DFT results

At the r2SCAN meta-GGA level, O replacing a dangling-bond N atom whose three back-bonds go to Ga, near the Al2SiO5/GaN(0001) interface (at a depth of 1.3 Å in GaN, measured from interface 2 between its N face (000-1) and Al2SiO5) (remark: one site in one model; not checked against measurements) shows a passivation reaction energy (negative = exothermic) with O2 and N2 molecules as reservoirs, E_F at mid-gap of GaN of -3.99 eV.